With PBEsol ΔSCF on r²SCAN+rVV10 geometries, we obtain for a surface Zr atom (bonded to 6 O, and to O of the adsorbate; 1.8 Å below the adsorbate-free surface's top heavy atom; one of 2 alike) beside reacted HCOOH (split into CHO2 (on Zr) and H (on O)) on (-111)-oriented monoclinic ZrO2 after surface hydroxylation (4.5 × 10¹⁴ OH/cm² in bridging sites) (coverage 0.75 per nm²) (remark: its lab check passed, but had no case like this; other products may be lower; less sure for a transition metal in a compound) a Zr 3d5/2 core-level shift with respect to the substrate line of 0.13 eV.